{"compound": "CuPt-type In0.5Ga0.5P", "method": "HSE06 hybrid DFT", "total magnetic moment per atom [μB/atom]": 0.00}
{"compound": "CuMnVO4", "space_group": "Cmcm", "method": "r2SCAN meta-GGA", "total magnetic moment per atom [μB/atom]": 0.00}
{"compound": "La5Ru3Ga2", "space_group": "I213", "method": "r2SCAN meta-GGA", "total magnetic moment per atom [μB/atom]": 0.00}
{"compound": "ZrAu2", "space_group": "I4/mmm", "method": "r2SCAN meta-GGA", "remark": "the magnetic order is undecided", "total magnetic moment per atom [μB/atom]": 0.10}
{"compound": "HoMoO4Cl", "space_group": "C2/m", "method": "r2SCAN+rVV10", "remark": "4f moments left out", "total magnetic moment per atom [μB/atom]": 0.00}
{"compound": "K2Ag2SnSe4", "space_group": "P2/c", "method": "r2SCAN+rVV10", "total magnetic moment per atom [μB/atom]": 0.00}
{"compound": "Tl2CuNbS4", "space_group": "C2/c", "method": "r2SCAN meta-GGA", "total magnetic moment per atom [μB/atom]": 0.00}
{"compound": "ScTaOs2", "space_group": "Fm-3m", "method": "r2SCAN meta-GGA", "total magnetic moment per atom [μB/atom]": 0.00}
{"compound": "SrAg8Cd15Al8S32", "space_group": "I-4", "method": "r2SCANh", "total magnetic moment per atom [μB/atom]": 0.00}
{"compound": "NiGeSb", "space_group": "P2_1/c", "method": "r2SCAN meta-GGA", "total magnetic moment per atom [μB/atom]": 0.00}
{"compound": "Ca2InN", "space_group": "Cmcm", "method": "DFT (PBEsol)", "total magnetic moment per atom [μB/atom]": 0.00}
{"compound": "NaPH2", "space_group": "C2/c", "method": "r2SCAN+rVV10", "total magnetic moment per atom [μB/atom]": 0.00}
{"compound": "UNiSi", "space_group": "Pnma", "method": "r2SCAN meta-GGA", "total magnetic moment per atom [μB/atom]": 0.00}
{"compound": "Cd12Zn3SiSe16", "space_group": "I-43m", "method": "r2SCAN+rVV10", "total magnetic moment per atom [μB/atom]": 0.00}
{"compound": "Mg2Al2O5", "space_group": "Ima2", "method": "r2SCAN meta-GGA", "total magnetic moment per atom [μB/atom]": 0.00}
{"compound": "Sc3O", "space_group": "P6_322", "method": "r2SCAN meta-GGA", "total magnetic moment per atom [μB/atom]": 0.00}